DFT results

Calculations on orthorhombic Ca$_{3}$In$_{11}$ (Immm, orthorhombic) with r²SCAN yield a L* of 87, an a* (CIELAB colour) of -1, a CIELAB b* of -2 and a chroma C* of 2. With r2SCAN+rVV10, we obtain for rhombohedral Y$_{2}$SeBr$_{2}$ (R$\bar{3}$m, rhombohedral) a L* of 66, an a* (CIELAB colour) of 10, a CIELAB b* of -18 and a chroma C* of 21. With r²SCAN, we obtain for Sr2Au3Ge (Pmm2) a L* of 73, an a* (CIELAB colour) of 3, a CIELAB b* of 2 and a chroma C* of 3. With r²SCAN, we obtain for hexagonal InTa$_{3}$S$_{6}$ (P6$_{3}$/mcm, hexagonal) a L* of 60, an a* (CIELAB colour) of -2, a CIELAB b* of -5 and a chroma C* of 6.